First-principles data

Task: estimate the r²SCAN result for Mg3Ir2In2 [P6_3/mmc, no. 194].
Answer: ΔE_f -0.39 eV per atom